DFT results

## MnPbAl2 (space group I4/mmm), on the lattice of MnGaAl2
HISS results
remark: doubtful; without LO-TO splitting
ω_max(Γ): 318 cm-1

## ordered Si2.5Ge1.5C (space group R3m), at p = 4 GPa
MACE-MPA-0 (machine-learned potential) results
remark: doubtful: it relaxed to a cell whose proportions differ from the given one's by over 8%; without LO-TO splitting
ω_max(Γ): 691 cm-1

## CrRb2Br4 (space group I4/mmm), cell parameters taken from Rb2CrCl4
PBEsol results
remark: without LO-TO splitting
ω_max(Γ): 286 cm-1

## CuPt2W (space group P4/mmm)
HISS+SOC results
remark: without LO-TO splitting
ω_max(Γ): 221 cm-1

## RhPdYMg (space group F-43m)
SevenNet-l3i5 (machine-learned potential) results
remark: without LO-TO splitting
ω_max(Γ): 226 cm-1

## V2B3 (space group Cmcm), +1% [100] uniaxial strain
PBEsol results
remark: without LO-TO splitting
ω_max(Γ): 947 cm-1

## InZnZr2 (space group Pmmm)
PBEsol results
remark: without LO-TO splitting
ω_max(Γ): 205 cm-1

## In2Se (diindium selenide) (space group R-3m)
r²SCAN results
remark: without LO-TO splitting
ω_max(Γ): 144 cm-1

## Al3NiRu2 (space group P4/mmm), cell parameters taken from Ru2RhAl3
PET-OMat-S (machine-learned potential) results
remark: without LO-TO splitting
ω_max(Γ): 311 cm-1

## VAu2 (space group Immm)
PBEsol results
remark: not the ground state; without LO-TO splitting
ω_max(Γ): 203 cm-1

## NiZnGe (space group Pmmm)
SevenNet-0 (machine-learned potential) results
remark: without LO-TO splitting
ω_max(Γ): 298 cm-1

## MgSc2GeO6 (space group P-3m1), -0.8% biaxial strain in the (0001) plane
r²SCAN results
remark: without LO-TO splitting
ω_max(Γ): 829 cm-1

## WGe2 (tungsten digermanide) (space group I4/mmm), uniaxially strained by +1.5% along [100], zero transverse strain
BEEF-vdW results
remark: without LO-TO splitting
ω_max(Γ): 257 cm-1

## β-gallium sesquiselenide (space group Cc)
r²SCAN results
remark: without LO-TO splitting
ω_max(Γ): 284 cm-1

## InMgTlCl6 (space group P312)
PBEsol results
remark: without LO-TO splitting
ω_max(Γ): 287 cm-1

## BaSiTeO6 (space group P-6c2)
r²SCAN results
remark: without LO-TO splitting
ω_max(Γ): 815 cm-1

## Cu3Nb (space group P4/mmm)
PET-OMAD-S (machine-learned potential) results
remark: without LO-TO splitting
ω_max(Γ): 239 cm-1

## HgAg2SiSTe3 (space group Cm)
PBEsol results
remark: without LO-TO splitting
ω_max(Γ): 496 cm-1

## PdOsP (space group F-43m), cell parameters taken from OsPdAs
PBEsol results
remark: without LO-TO splitting
ω_max(Γ): 268 cm-1

## ordered AlP0.2Sb0.8 (space group I-4), +2.4% equibiaxial strain in (001)
r²SCAN results
remark: without LO-TO splitting
ω_max(Γ): 376 cm-1

## Ta2Se (space group P4/nmm), +2.4% [100] uniaxial strain
r²SCAN+D3(BJ) results
remark: without LO-TO splitting
ω_max(Γ): 221 cm-1

## AlW2Ti3 (space group P4/mmm)
PET-OMat-S (machine-learned potential) results
remark: without LO-TO splitting
ω_max(Γ): 299 cm-1

## WRh2Cu (space group I4/mmm)
r²SCAN results
remark: without LO-TO splitting
ω_max(Γ): 236 cm-1

## GaAgRhCa2 (space group Imm2), cell parameters taken from Ca2RhCuGa
PBEsol results
remark: without LO-TO splitting
ω_max(Γ): 272 cm-1